{"compound": "Co + In system (two neutral atoms in free space)", "system": "unrestricted formalism, lowest electronic state obtained", "method": "scalar-relativistic r2SCAN", "expectation value of S² (2.2 Å apart)": 2.11}
{"compound": "ZrCu2Cd", "space_group": "Fm-3m", "method": "RPBE + Boltzmann transport with electron-phonon scattering", "remark": "the same calculation in r2SCAN missed its lab check on Hall coefficients for a constant mean free path", "ordinary weak-field Hall coefficient at 295 K (negative if electron-like) [×10⁻¹⁰ m³/C]": 1.93, "phonon-limited Hall mobility at 295 K [cm²/(V s)]": 11}
{"compound": "an O dangling bond (backed by one Hf) with F in place of the O near the interface of amorphous HfO2 on monolayer WSe2", "system": "1.3 Å into the amorphous HfO2 from interface 1", "method": "HSE06+D3(BJ)", "remark": "one site in one model; not checked against measurements", "passivation reaction energy (negative if exothermic) exchanging atoms with F2 molecules and O2 molecules (Fermi level at mid-gap of monolayer WSe2) [eV]": -2.89}
{"compound": "polar o-ZrO2 with 18.8% of the cations replaced by Gd and 4.69% of the O sites left vacant as compensation", "system": "mechanically free, single Zr26Gd6O61 SQS, monodomain, long axis as 1, polarization as 3, sign of P taken from the fluorite reference", "method": "DFT (r2SCAN)", "remark": "not checked against measurements; the polar phase is strongly distorted; a more distorted form of the stress-free polar phase is lower; linear only in small strains; functionals disagree widely", "piezoelectric constant d33 [pm/V]": -0.5, "piezoelectric constant d33,f of a clamped film (along c) [pm/V]": -0.81}
{"compound": "gaseous GeMe2(NCO)", "system": "name: (isocyanato)dimethylgermanium", "method": "ωB97M-V//ωB97X-D3(BJ)", "remark": "not checked against measurements", "adiabatic electron affinity [eV]": 2.11}
{"compound": "freestanding HfO2 membrane with (011) faces and 8 cation layers, derived from the monoclinic P21/c polymorph", "system": "1 HF adsorbed on each surface per 37 Å² cell", "method": "r2SCAN+rVV10", "remark": "not checked against measurements", "surface stress along the cell's 5.09 Å edge (positive if tensile) [N/m]": -1.80, "surface stress perpendicular to the cell's 5.09 Å edge (positive if tensile) [N/m]": 1.86, "magnitude of the shear surface stress along the cell's 5.09 Å edge [N/m]": 0.14}
{"compound": "the reaction AlH(CH3)2* → AlH(CH3)* + CH3* on Al-terminated γ-TiAl(110)", "method": "RPBE//rev-vdW-DF2", "remark": "this method puts whole depositions too far uphill", "reaction energy (each species adsorbed separately) [eV]": -0.15}
{"compound": "the gas-phase dissociative electron attachment e⁻ + TaCl4(NEtMe) → TaCl4 + NEtMe⁻", "method": "r2SCAN-D4//ωB97X-D3(BJ)", "remark": "not checked against measurements", "thermochemical threshold energy at 0 K [eV]": 2.65}
{"compound": "HfO2 on Ge(001)", "system": "Ge atom (bonded to 2 O at 1.76 to 1.82 Å and 2 Ge at 2.41 to 2.52 Å; 0.5 Å into the Ge from the interface) in a stack", "method": "HSE06 ΔSCF", "remark": "atoms' shifts narrowly missed their lab check; one small model of the interface", "core-level Ge 2p binding-energy shift (relative to the mean line inside the Ge) [eV]": 0.84}
{"compound": "β-Si3N4", "space_group": "P63/m", "system": "Ge on Si's site next to Si on N's site, charge +3, Cs symmetry, atom: the defect's Si, with 4 N and 1 Si as neighbours", "method": "DFT (r2SCAN)", "single-atom (Einstein) wavenumber (stiffest axis, with all other atoms held) [cm-1]": 713, "single-atom (Einstein) wavenumber (middle axis, with all other atoms held) [cm-1]": 559, "single-atom (Einstein) wavenumber (softest axis, with all other atoms held) [cm-1]": 486}
{"compound": "amorphous 1:2:1 indium-gallium-zinc oxide", "system": "Zn atom (neighbours O at 1.87, 1.93 and 1.93 Å; nearest metal Ga at 3.13 Å; 2.02 Å from the defect) at an O vacancy holding two H (charge +1; as H2; the missing O was bonded to 1 In, 1 Ga and 1 Zn; nearest metals Ga at 2.0 Å, Zn at 2.0 Å, In at 2.9 Å, Ga at 3.1 Å and Ga at 3.2 Å)", "method": "HSE06 on r2SCAN geometries", "remark": "not checked against measurements; a learned potential made the glass; the isotropic part lacks core polarization; this form is never the stable one in HSE06", "isotropic ⁶⁷Zn hyperfine coupling [MHz]": 80.1, "principal ⁶⁷Zn hyperfine value (smallest in size) [MHz]": 73.2, "principal ⁶⁷Zn hyperfine value (middle in size) [MHz]": 75.3, "principal ⁶⁷Zn hyperfine value (largest in size) [MHz]": 91.6}
{"compound": "am-In2O3", "system": "O atom (neighbours In at 2.07 Å (which has 5 O), In at 2.14 Å (5 O), In at 2.18 Å (5 O), In at 2.33 Å (6 O)), defect-free, melt-quenched sample 4, broadened by 1 eV, energy scale aligned to the experimental peak of ZnO", "method": "r2SCAN with a full core hole", "remark": "not checked against measurements; a learned potential made the glass", "peak cross-section of the O K-edge absorption (1st of 2 peaks) [Mb]": 1.03, "peak cross-section of the O K-edge absorption (2nd of 2 peaks) [Mb]": 0.94}
{"compound": "amorphous InGaZnO4 quenched at 3 K/ps", "system": "Ga atom (neighbours O at 1.82, 1.85 and 1.94 Å; nearest metal Zn at 2.84 Å; 1.83 Å from the defect) with the most spin in its sphere at an O vacancy holding one H (charge 0; as H on metal; the missing O was bonded to 1 In, 1 Ga and 2 Zn; nearest metals Ga at 1.8 Å, Zn at 2.1 Å, In at 2.4 Å, Zn at 2.5 Å and Ga at 3.5 Å)", "method": "HSE06 on r2SCAN geometries", "remark": "a learned potential made the glass; it may ionize in a larger cell; this form is never the stable one in HSE06", "net s spin on the atom (in its PAW sphere) [electrons]": 0.085, "net p spin on the atom (in its PAW sphere) [electrons]": 0.099, "net d spin on the atom (in its PAW sphere) [electrons]": 0.014}
{"compound": "diamond cubic silicon", "system": "O interstitial paired with a substitutional S atom, charge +1, C1 symmetry, local vibrational mode: the highest of 2, an asymmetric Si-O-Si stretch", "method": "DFT (r2SCAN)", "isotope shift of the harmonic wavenumber (¹⁸O in place of ¹⁶O at the defect's O) [cm-1]": -49.7}
{"compound": "3C-SiC", "space_group": "F-43m", "system": "interstitial Zn, charge +2, no free-carrier scattering", "method": "HSE06 (partly with r2SCAN force constants) + T-matrix and Boltzmann transport", "remark": "the same calculation in r2SCAN missed its lab check on dopants that give free carriers; the defect's scattering is probably a little low; may not be converged in the phonon mesh; rough, as it's largely extrapolated to long waves", "lattice thermal conductivity at 300 K (1e21 defects/cm³) [W/(m K)]": 78.9}
{"compound": "wurtzite GaN", "space_group": "P63mc", "system": "As on Ga's site, charge 0", "method": "DFT (r2SCAN)", "remark": "such values missed their lab check, which had only other elements", "initial-state Ga 2p binding-energy shift from the perfect crystal (mean over 6 atoms 3.2 Å from the defect's centre) [eV]": 0.27, "initial-state Ga 2p binding-energy shift from the perfect crystal (mean over 3 atoms 3.3 Å from the defect's centre, the lower in value of 2 sorts there) [eV]": -0.26, "initial-state Ga 2p binding-energy shift from the perfect crystal (mean over 2 atoms 3.3 Å from the defect's centre, the higher in value of 2 sorts there) [eV]": 0.15, "initial-state Ga 2p binding-energy shift from the perfect crystal (one atom 4.9 Å from the defect's centre) [eV]": -0.47}
{"compound": "the aqueous cleavage of the Si-O bond of Si(OH)2-O in the ring Si(OH)2O(Si(OH)2O)3 (a cluster model of SiO2) by H3PO4", "system": "3 further explicit waters, etchant at 1 mol/L, an alternative to the lowest path found, associative path", "method": "ωB97M-V/SMD//B3LYP-D4", "remark": "this method missed its lab check", "Gibbs energy barrier at 25 °C (largest rise from the reactants or any minimum reached first) [kJ/mol]": 65.9}
{"compound": "the aqueous equilibrium [Cu(NH3)2]⁺ + NH3 ⇌ [Cu(NH3)3]⁺", "method": "PBE0-D3(BJ)/SMD//B3LYP-D4 with no outer waters", "remark": "the same calculation in ωB97M-V/SMD missed its lab check; the method's mean absolute error on like measurements is 8.8 log units", "log10 of the binding constant at 25 °C": 0.1}
{"compound": "CaI → Ca + I (gas phase)", "method": "ωB97M-V//ωB97X-D3(BJ)", "remark": "not checked against measurements", "bond dissociation energy at 0 K [eV]": 2.59}
{"compound": "cleavage of the Si-N bond in Si(NHSiH3)F2-NHSiH3 (a Si3N4 model cluster) by aqueous F⁻", "system": "3 additional explicit water molecules, 1 M etchant, associative mechanism", "method": "ωB97M-V/SMD//B3LYP-D4", "remark": "this method missed its lab check; ωB97M-V's Si-N barriers are far below those from measured etch rates", "gas-phase electronic part of the Gibbs energy barrier at 25 °C [kJ/mol]": 50.0, "continuum solvation part of the Gibbs energy barrier at 25 °C [kJ/mol]": 17.1, "zero-point part of the Gibbs energy barrier at 25 °C [kJ/mol]": -2.7, "thermal enthalpy part of the Gibbs energy barrier at 25 °C [kJ/mol]": -1.3, "entropic (-TΔS) part of the Gibbs energy barrier at 25 °C [kJ/mol]": 0.2}
{"compound": "Yb-doped rocksalt AlN with 4.17% of the cation sites substituted", "system": "zero pressure, one Al46Yb2N48 SQS", "method": "HSE06 on r2SCAN+rVV10 geometries", "remark": "the same calculation in r2SCAN+rVV10 missed its lab check", "energy relative to the wurtzite phase [meV per formula unit]": 311.0}
{"compound": "interstitial O in amorphous In-Zn oxide (In:Zn = 1:3)", "system": "at a site where it rests at charge 0 as a peroxide ion, with O bonded to Zn at 2.12 Å, In at 2.16 Å, and O bonded to Zn at 1.99 Å, Zn at 2.04 Å, Zn at 2.13 Å, Fermi level at the conduction band minimum, against ½O2", "method": "hybrid DFT (HSE06)", "remark": "a learned potential made the glass; not checked against measurements, and a related check on crystals missed; a single hole may be bound too weakly; one site in one model", "formation energy (charge -1) [eV]": 0.31}
{"compound": "CsCl-type RuAl Σ3 (112)[1-10] symmetric tilt boundary with P replacing Ru", "system": "1.15 solutes per nm² of boundary", "method": "DFT (PBEsol)", "remark": "not checked against measurements", "segregation energy from the same sort of site in bulk RuAl (negative if bound) (most stable site) [eV]": -1.07}
{"compound": "a Si dangling bond (backed by three O) with added H near the interface of nitrided SiO2 on Si(001)", "system": "5.9 Å into the amorphous SiO2 from interface 1", "method": "HISS", "remark": "one site in one model; a lower structure may be missing; the same calculation in HSE06 missed its lab check", "binding energy (positive if bound) relative to a free H atom (charge 0 before and after) [eV]": 4.19, "binding energy (positive if bound) relative to a free H atom (Fermi level at the VBM of Si) [eV]": 3.81, "binding energy (positive if bound) relative to a free H atom (Fermi level at mid-gap of Si) [eV]": 4.19, "binding energy (positive if bound) relative to a free H atom (Fermi level at the CBM of Si) [eV]": 4.19}
{"compound": "interstitial Co in a-SiN:H with 20 at.% H", "system": "mean of per-cell minimum-energy sites", "method": "DD-PBE0 on r2SCAN geometries", "remark": "not checked against measurements; the glass is a bond-switching model; this method may prefer other sites", "transition level above valence band (+1/-1) [eV]": 3.59}
{"compound": "the aqueous reaction HCl + SiH2(SiH3)2 → SiH2Cl(SiH3) + SiH4", "system": "undissociated molecules at 1 mol/L in pure water, no explicit solvent", "method": "DLPNO-CCSD(T)/CBS//B3LYP-D4 plus ωB97M-V/SMD solvation", "remark": "checked against only a few measurements", "Gibbs energy of reaction at 25 °C [kJ/mol]": -78.4}
{"compound": "C", "space_group": "Fd-3m", "system": "S migration by the interstitial mechanism, path: the lowest for long-range travel, charge 0", "method": "hybrid DFT (HSE06)", "remark": "the same calculation in r2SCAN missed its lab check", "migration volume (positive if pressure raises the barrier) [Å³]": 1.3, "slope of the migration barrier with tensile biaxial strain in the (001) plane (minimum over orientations) [meV/%]": -96, "slope of the migration barrier with tensile biaxial strain in the (001) plane (maximum over orientations) [meV/%]": -56, "slope of the migration barrier with tensile strain under uniaxial stress along [110] (minimum over orientations) [meV/%]": -265, "slope of the migration barrier with tensile strain under uniaxial stress along [110] (maximum over orientations) [meV/%]": 209}
{"compound": "reaction VO2(OH)(g) + e⁻ → VO2(g) + OH⁻(g)", "method": "PBE0-D3(BJ)//ωB97X-D3(BJ)", "remark": "not checked against measurements", "thermochemical threshold energy at 0 K [eV]": 2.87}
{"compound": "[BiCl2(H2O)6]⁺ dissolved in water", "system": "CN 8 dodecahedron, mult. = 1", "method": "B3LYP-D4/C-PCM with no outer waters", "highest harmonic wavenumber [cm-1]": 3834}
{"compound": "amorphous In-Zn-O with In:Zn = 1:5", "system": "In atom (with a share of the trapped electrons; neighbours O at 2.09, 2.22, 2.23 and 2.31 Å; nearest metal In at 2.80 Å; 2.11 Å from the defect) at an O vacancy holding one H (charge -1; as H on metal; the missing O was bonded to 3 In; nearest metals In at 2.1 Å, In at 2.1 Å, In at 2.3 Å, In at 3.5 Å and Zn at 3.5 Å)", "method": "DFT (r2SCAN)", "remark": "not checked against measurements; a learned potential made the glass; it may ionize in a larger cell; metals trap two of the electrons, and in HSE06 such forms are almost never as stable as charge +1; without the cell's charged background, about 0.2 eV higher per unit of positive charge; with the core hole its sign may differ", "initial-state In 1s binding-energy shift (relative to its element's mean in the defect-free film) [eV]": 0.00, "initial-state In 1s binding-energy shift (relative to the same atom without the defect) [eV]": 0.10}
{"compound": "OH-terminated α-cristobalite SiO2(101) with 4.9 OH nm⁻² as single silanols", "system": "reaction O-H* + Si2H6 → O-SiH2(SiH3)* + H2 (first ligand exchange), cell area 1.63 nm²", "method": "transition-state theory on r2SCAN+rVV10", "remark": "this method missed its lab check on barriers", "log10 of the rate of crossing the barrier in s⁻¹ (from the gas at 1 Torr, per free site, 100 °C)": -15.7, "log10 of the rate of crossing the barrier in s⁻¹ (from the gas at 1 Torr, per free site, 200 °C)": -12.1, "log10 of the rate of crossing the barrier in s⁻¹ (from the gas at 1 Torr, per free site, 300 °C)": -9.8, "log10 of the rate of crossing the barrier in s⁻¹ (from the gas at 1 Torr, per free site, 400 °C)": -8.1, "log10 of the rate constant of crossing the barrier in s⁻¹ (from the adsorbed state, 100 °C)": -9.6, "log10 of the rate constant of crossing the barrier in s⁻¹ (from the adsorbed state, 200 °C)": -5.2}
{"compound": "amorphous 2:1:1 indium-gallium-zinc oxide", "system": "O atom (bonded to 3 In; 3.97 Å from the defect) at interstitial H (charge -1; as a hydroxyl; nearest metals In at 2.5 Å, Zn at 2.5 Å, In at 2.6 Å, In at 2.6 Å and Zn at 2.7 Å)", "method": "LAK on r2SCAN geometries", "remark": "such values missed their lab check; a learned potential made the glass; metals trap two of the electrons, and in HSE06 such forms are almost never as stable as charge +1; the sign means little, as η is near 1", "quadrupole coupling C_Q of ¹⁷O [MHz]": 3.59}